First-principles data

NaCa2SbO (P4/mmm)
functional: GGA-PBEsol
formation energy: -1.7 eV per atom

Ti3ReNi2 (P4/mmm)
functional: vdW-DF-cx
formation energy: -0.4 eV per atom

YVCu2Te4 (#10)
functional: AM05
remark: doubtful: it includes the strain energy of another functional's geometry
formation energy: -0.4 eV per atom

TaPt (#129)
functional: r²SCAN
formation energy: -0.7 eV per atom